We ran r2SCAN+rVV10 on a rearranged form of fluorinated wurtzite ZnO(10-10), with F, after replacing 3.0 O per nm² by 2 F each (1.34 nm² cell) (remark: a rebuilt layer, which a real surface needn't reach; from a provisional projection) and found that its pre-modification mean ICOHP of intact back-bonds to F and O at surface Zn sites that receive 1 added F is -1.95 eV.